DFT results

Within hybrid DFT (HSE06), HfZrGa [P4/nmm] is found to have a formation energy of -0.39 eV/atom.